First-principles data

formula, space group, case, method, calculated band gap [eV]
ZrIr2SSe5, Cm, under 3 GPa, optB86b-vdW, 0.0